Simulation summary

[DFT (r2SCAN)] hexagonal AlTi4GeN2 (#187): unit cell dimension a = 2.995 Å, cell length c = 13.27 Å, mass density = 5.142 g cm⁻³, ⟨dNN⟩ = 2.252 Å, minimum atomic pair distance r_min = 2.077 Å
[DFT-PBEsol] tetragonal AlRu4Ti5 (#123): density of states within about 0.2 eV of the Fermi energy = 0.496 states/eV per atom, Hill shear modulus = 98.28 GPa, E_Hill = 253.0 GPa, elastic constant C11 = 378.0 GPa, elastic constant C12 = 111.2 GPa, elastic constant C13 = 140.8 GPa